## GaBAl6N8 (Cm, no. 8)
PBE results
remark: doubtful: the cell and its end members may not have kept one structure
mixing enthalpy with respect to Cm GaAl3N4 and Cm BAl3N4: 11.51 meV atom⁻¹